First-principles data

rev-vdW-DF2 gives an ordered monolayer of the thiol C11H24S (R-SH → RS* + ½ H2, R = undecyl) on adsorbate-free Ni(111) surface (3.85 molecules per nm², 1 per cell) (remark: this kind of calculation missed its lab check) an adlayer thickness from the outermost atom of the uncoated surface to that of the adsorbates, disregarding hydrogen of 11.9 Å. RPBE//rev-vdW-DF2 gives Rh(hfac)(CO)2 adsorbed on Rh(111) precovered with 7.6 H per nm² (1.57 nm² cell, hfac: hexafluoroacetylacetonate) (remark: the same calculation in rev-vdW-DF2 missed its lab check on clean surfaces) a surface binding energy of the adsorbate, Eb (negative if bound) of 0.02 eV and a shift in adsorption energy vs. the clean surface (positive if weaker) of 0.42 eV. r2SCAN meta-GGA predicts that Na in an interstitial site at the C core of the sessile vacancy-type Frank partial in SiC [P6₃mc] (4H polytype, Burgers vector 1/4[0001], line along ⟨11-20⟩, fault plane (0001), lowest core structure found, one defect per 12.3 Å of line) has a shortest interatomic distance to Na at the core in charge state 0 of 2.29 Å, a net atomic charge of Na at the dislocation core from Löwdin population analysis, charge state 0 of 0.80 e, a distance of the lowest-energy site from the dislocation core centre, charge state 0 of 2.8 Å and a percentage excess in Voronoi volume, in the pristine core, at its preferred site in charge state 0 of 7.0 %. ωB97M(2) with measured sublimation enthalpies gives Co(CH₂CHCH₂)(CO)₃(g) + 3 O₂(g) = Co(s) + 3 CO₂(g) + 3 CO(g) + (5/2) H₂(g) (remark: the same calculation in ωB97M-V missed its lab check) a reaction enthalpy at 298 K of -8.87 eV. binary-encounter-Bethe (BEB) theory on G0W0 levels//ωB97X-D3(BJ) predicts that gaseous TeCl(NCO) (name: chloro(isocyanato)tellurium) (remark: not checked against measurements) has an electron-impact total ionization cross section (TICS) at 10 eV of 0.308 Å², an electron-impact total ionization cross section (TICS) at 12 eV of 0.798 Å², an electron-impact total ionization cross section (TICS) at 15 eV of 2.30 Å², an electron-impact total ionization cross section (TICS) at 20 eV of 5.09 Å², an electron-impact total ionization cross section (TICS) at 30 eV of 9.00 Å² and an electron-impact total ionization cross section (TICS) at 50 eV of 12.1 Å². HSE06 on r2SCAN geometries predicts that an O atom (bonded to 4 In; 3.53 Å from the defect) at interstitial H (charge +1; as a hydroxyl; nearest metals In at 2.5 Å, In at 2.6 Å, In at 2.6 Å, In at 2.7 Å and In at 3.2 Å) in amorphous In-Ga-Zn oxide (In:Ga:Zn = 10:1:1) (remark: such values missed their lab check; a learned potential made the glass; the sign means little, as η is near 1) has a ¹⁷O quadrupolar coupling constant C_Q of -2.49 MHz. r2SCAN meta-GGA gives an O atom (bonded to 1 In and 2 Ga; to 2 In and 2 Ga without the defect; 2.32 Å from the defect) at an O vacancy holding two H (charge 0; as two H on metals; the missing O was bonded to 2 In, 1 Ga and 1 Zn; nearest metals Zn at 1.7 Å, Ga at 2.0 Å, In at 2.8 Å, In at 2.8 Å and In at 3.2 Å) in amorphous mixed oxide of indium, gallium and zinc in the atomic proportions 3:2:1 (remark: not checked against measurements; a learned potential made the glass; includes a lasting rearrangement of the glass; with the core hole its sign may differ) a ΔEB(O 1s, initial state) with respect to the pristine-film O average of 0.41 eV and a change in the atom's initial-state O 1s binding energy on introducing the defect of -0.19 eV. harmonic transition-state theory on RPBE//rev-vdW-DF2 predicts that the reaction Mo(PhEt)2* → Mo(PhEt)* + PhEt* on Mo(111) (PhEt: ethylbenzene) (remark: an adsorbate's ring lies on the surface, and has nearly left its metal; the reactant is unbound in this method, so this means little) has a log₁₀ of the forward rate constant kf (s⁻¹) at 200 °C of 12.1, a log₁₀ of the forward rate constant kf (s⁻¹) at 300 °C of 12.2 and a log₁₀ of the forward rate constant kf (s⁻¹) at 400 °C of 12.3. r2SCAN meta-GGA gives polar orthorhombic (Pca21) HfO2 with Ba on 6.25% of the cation sites and compensating vacancies on 3.12% of the O sites ((001) film at +2% biaxial strain, one quasi-random Hf30Ba2O62 cell, uniform polarization reversal with oxygen crossing the cation planes, through Pbcm) (remark: not checked against measurements) a ΔEsw (switching barrier) of 160.2 meV per formula unit, a relative energy of the reversed state (initial state = 0, dopants not redistributed) of 0.0 meV per formula unit and a c-axis spontaneous polarization, half the polarization change on switching of 68.3 μC/cm2. r2SCAN + transition-state theory predicts that interstitial fluorine in amorphous gallium zinc oxide (Ga:Zn = 2:1) (mean over sites) (remark: a learned potential made the glass; not checked against measurements; a lower hop is often missed; one hop doesn't show how mobile it is; leaves out hops that are too fast for the theory, which lowers the mean) has a log10 of the F hopping rate in s⁻¹ over the lowest barrier, charge state -1, at 100 °C of 2.7, a log10 of the F hopping rate in s⁻¹ over the lowest barrier, charge state -1, at 250 °C of 5.5 and a log10 of the F hopping rate in s⁻¹ over the lowest barrier, charge state -1, at 400 °C of 7.1. TASK on r2SCAN geometries gives Pb-doped InP (F-43m, 6.1×10²⁰ cm⁻³, 3.12% of In sites substituted) (periodic array of neutral dopants, at the undoped r2SCAN+rVV10 lattice, no spin-orbit coupling) (remark: not checked against measurements) a zone-folding-corrected conduction-band group velocity relative to the undoped band's, at the Fermi level that one electron per dopant would give of 0.97, a spectral weight retained by the unfolded CB at the energy that one electron per dopant would fill it to of 88 %, a proportion of conduction-band wavefunction weight on Pb sites at EF assuming one electron per dopant of 0.7 % and a host CB weight on the substitution site before doping (at EF for one electron per dopant) of 1.7 %. DFT (PBEsol) predicts that diffusion of niobium-site indium via niobium vacancies in Nb [Im-3m] (path: the lowest for long-range travel) (remark: this method makes the host too soft in shear; a rival form or path lies close; this method missed its lab check) has a migration barrier at a hydrostatic volumetric strain of -1.5% of 0.698 eV, a migration barrier at a hydrostatic volumetric strain of +1.5% of 0.697 eV, a migration energy at -2% biaxial strain in the (110) plane for the most favorable orientation of 0.641 eV, a migration energy at +2% biaxial strain in the (110) plane for the most favorable orientation of 0.626 eV, an activation energy for migration in the most favorable orientation, uniaxially stressed along [100] to -1% strain of 0.683 eV and an activation energy for migration in the most favorable orientation, uniaxially stressed along [100] to +1% strain of 0.673 eV. r2SCAN + T-matrix and Boltzmann transport predicts that interstitial Al in MgO [Fm-3m] (charge +1, no free-carrier scattering, 1e20 defects/cm³) (remark: this method missed its lab check on dopants that give free carriers; the defect's scattering is probably a little low) has a mean phonon relaxation rate due to defect scattering at 2 THz of 11 ns⁻¹, a mean phonon relaxation rate due to defect scattering at 3 THz of 110 ns⁻¹, a mean phonon relaxation rate due to defect scattering at 4 THz of 380 ns⁻¹, a mean phonon relaxation rate due to defect scattering at 6 THz of 300 ns⁻¹, a mean phonon relaxation rate due to defect scattering at 8 THz of 320 ns⁻¹ and a mean phonon relaxation rate due to defect scattering at 12 THz of 320 ns⁻¹. r2SCAN meta-GGA gives an O atom (bonded to 2 Ga and 1 Zn; 3.94 Å from the defect) at an O vacancy holding one H (charge -1; as H on metal; the missing O was bonded to 2 In and 2 Zn; nearest metals Zn at 1.5 Å, In at 1.7 Å, Zn at 2.1 Å, In at 2.5 Å and In at 3.5 Å) in amorphous mixed oxide of indium, gallium and zinc in the atomic proportions 2:1:3 (remark: such values missed their lab check; a learned potential made the glass; it may ionize in a larger cell; metals trap two of the electrons, and in HSE06 such forms are almost never as stable as charge +1) a ¹⁷O quadrupolar coupling constant C_Q of 5.35 MHz and a quadrupole asymmetry parameter η of 0.34. r2SCAN+rVV10 gives the band of the O-H stretch of OH bonded to two Al (the lower in wavenumber of 2 such; 3 modes per cell) at the reacting site before the step Ru(dmbd)(CO)3 → Ru(dmbd)(CO)2* + CO (dmbd = 2,3-dimethylbutadiene) on hydroxylated α-Al2O3(0001), with 15.3 bridging OH per nm² (1.4 nm² cell) an average length of the stretching bonds of 0.961 Å and a bond-parallel Cartesian force constant k∥ between the two bonded atoms of 49.2 eV/Å². r2SCAN with semicore states predicts that an O atom (bonded to 3 In and 1 Zn at 2.08 to 2.24 Å) in amorphous mixed oxide of indium, gallium and zinc in the atomic proportions 1:3:6 (defect-free, quenched sample 7) (remark: such values missed their lab check; a learned potential made the glass) has a ¹⁷O quadrupolar coupling constant C_Q of -3.02 MHz.